Nb2VFe [P4/mmm] / r²SCAN+SOC / mL(V) with spins along the c direction: -0.028 μ_B / orbital magnetic moment of iron with spins along the a axis: 0.039 μ_B
Fe2Ni2Ir [C2/m] / r²SCAN+SOC / Fe orbital moment for magnetization along [0.19 0 1]: 0.077 μ_B / Ni orbital moment for magnetization along [0.19 0 1]: 0.040 μ_B / Ir orbital moment for magnetization along [0.19 0 1]: 0.089 μ_B / Fe orbital moment for magnetization along [1 0 0.72]: 0.071 μ_B / Ni orbital moment for magnetization along [1 0 0.72]: 0.058 μ_B / Ir orbital moment for magnetization along [1 0 0.72]: 0.084 μ_B
TiMnCoGa [Pmmm] / r²SCAN+SOC / mL(Mn) with spins along the c direction: 0.018 μ_B / orbital magnetic moment of manganese with spins along the a axis: 0.016 μ_B
Mn2Fe2NiIrGa2 [P-4m2] / r²SCAN+SOC / orbital magnetic moment of manganese with spins along the b axis: 0.031 μ_B / orbital magnetic moment of manganese with spins along the a axis: 0.033 μ_B / orbital magnetic moment of iridium with spins along the a axis: -0.012 μ_B
CoIr2 [I4/mmm] / r²SCAN+SOC / mL(Ir) with spins along the c direction: 0.045 μ_B / orbital magnetic moment of iridium with spins along the a axis: 0.042 μ_B
La3MnGaSe7 [P63] / r²SCAN+SOC / mL(Mn) with spins along the c direction: 0.016 μ_B / orbital magnetic moment of manganese with spins along the a axis: 0.017 μ_B
Co6AlSi [P4/mmm] / r²SCAN+SOC / mL(Al) with spins along the c direction: -0.002 μ_B / mL(Si) with spins along the c direction: -0.002 μ_B / orbital magnetic moment of aluminum with spins along the a axis: -0.002 μ_B / orbital magnetic moment of silicon with spins along the a axis: -0.003 μ_B
TiMnPt2Ga2 [P-3m1] / r²SCAN+SOC / mL(Ti) with spins along the c direction: -0.023 μ_B / mL(Mn) with spins along the c direction: 0.027 μ_B / mL(Pt) with spins along the c direction: 0.017 μ_B / mL(Ga) with spins along the c direction: -0.004 μ_B / orbital magnetic moment of manganese with spins along the a axis: 0.012 μ_B
MoI3 [P63/mcm] / r²SCAN+SOC / mL(Mo) with spins along the c direction: 0.056 μ_B / Mo orbital moment for magnetization along [1 −1 0]: 0.042 μ_B
Cs2AgFeCl6 double perovskite / r²SCAN+SOC / mL(Fe) with spins along the c direction: 0.029 μ_B / mL(Cl) with spins along the c direction: 0.002 μ_B / orbital magnetic moment of iron with spins along the a axis: 0.028 μ_B / orbital magnetic moment of chlorine with spins along the a axis: 0.002 μ_B
Zr2Mn [P-3m1] / r²SCAN+SOC / mL(Zr) with spins along the c direction: -0.012 μ_B / orbital magnetic moment of zirconium with spins along the a axis: -0.009 μ_B
CoNiRh [Imm2] / r²SCAN+SOC / mL(Rh) with spins along the c direction: 0.064 μ_B / orbital magnetic moment of rhodium with spins along the b axis: 0.058 μ_B
Zr3CoC [Cmcm] / r²SCAN+SOC / mL(Co) with spins along the c direction: 0.053 μ_B
Ca2MnAs2 [Cmc21] / r²SCAN+SOC / mL(Mn) with spins along the c direction: 0.017 μ_B / Mn orbital moment for magnetization along [−0.08 1 0]: 0.016 μ_B
FePt9In2 [P4/mmm] / r²SCAN+SOC / mL(Fe) with spins along the c direction: 0.063 μ_B / Fe orbital moment for magnetization along [110]: 0.061 μ_B
Fe4Ni2GeSi [P-4m2] / r²SCAN+SOC / mL(Si) with spins along the c direction: -0.003 μ_B / orbital magnetic moment of silicon with spins along the a axis: -0.003 μ_B
MoSe2Cl12 [Fdd2] / r²SCAN+SOC / mL(Mo) with spins along the c direction: -0.112 μ_B / orbital magnetic moment of molybdenum with spins along the a axis: -0.073 μ_B
V2CrGa [Ama2] / r²SCAN+SOC / Cr orbital moment for magnetization along [1 −0.10 0]: -0.011 μ_B / Cr orbital moment for magnetization along [0.20 1 0]: -0.012 μ_B
FePd5Ga2 [Pbam] / r²SCAN+SOC / mL(Fe) with spins along the c direction: 0.042 μ_B / orbital magnetic moment of iron with spins along the b axis: 0.059 μ_B
FeCo4 [R-3m] / r²SCAN+SOC / mL(Fe) with spins along the c direction: 0.049 μ_B / orbital magnetic moment of iron with spins along the a axis: 0.050 μ_B
Y2MnIr3Si4 [P-4m2] / r²SCAN+SOC / mL(Y) with spins along the c direction: -0.002 μ_B / mL(Mn) with spins along the c direction: 0.041 μ_B
CaFe2Ga9 [P6/mmm] / r²SCAN+SOC / mL(Fe) with spins along the c direction: 0.023 μ_B / orbital magnetic moment of iron with spins along the a axis: 0.036 μ_B
TiCoNiRh [Pmmm] / r²SCAN+SOC / orbital magnetic moment of nickel with spins along the b axis: 0.014 μ_B / orbital magnetic moment of rhodium with spins along the b axis: 0.021 μ_B
TiNi2Rh [P4/mmm] / r²SCAN+SOC / mL(Ni) with spins along the c direction: 0.027 μ_B / mL(Rh) with spins along the c direction: 0.013 μ_B / orbital magnetic moment of rhodium with spins along the a axis: 0.013 μ_B
RhPt9Cu2 [P4/mmm] / r²SCAN+SOC / mL(Rh) with spins along the c direction: -0.008 μ_B / orbital magnetic moment of rhodium with spins along the a axis: 0.011 μ_B
VNi6Pt [P-6m2] / r²SCAN+SOC / mL(Pt) with spins along the c direction: 0.060 μ_B
LiNiPt2 [Cmmm] / r²SCAN+SOC / mL(Ni) with spins along the c direction: 0.011 μ_B / orbital magnetic moment of nickel with spins along the a axis: 0.030 μ_B
C30H36Cl4Mn2N6 [P-1] / r²SCAN+SOC / Mn orbital moment for magnetization along [0.03 1 0.30]: 0.004 μ_B / Mn orbital moment for magnetization along [1 −0.35 −0.09]: 0.003 μ_B
CrMnAu2 [I-4m2] / r²SCAN+SOC / mL(Mn) with spins along the c direction: 0.001 μ_B / orbital magnetic moment of chromium with spins along the a axis: -0.017 μ_B / orbital magnetic moment of manganese with spins along the a axis: 0.005 μ_B
YScNi10 [Pmmm] / r²SCAN+SOC / orbital magnetic moment of yttrium with spins along the a axis: -0.004 μ_B / orbital magnetic moment of yttrium with spins along the b axis: -0.004 μ_B
Cr2Mn3C2 [C2/c] / r²SCAN+SOC / Cr orbital moment for magnetization along [−0.01 0 1]: -0.013 μ_B / orbital magnetic moment of chromium with spins along the b axis: -0.011 μ_B
MAB phase Mn2AlB2 / r²SCAN+SOC / orbital magnetic moment of manganese with spins along the b axis: 0.008 μ_B / orbital magnetic moment of manganese with spins along the a axis: 0.009 μ_B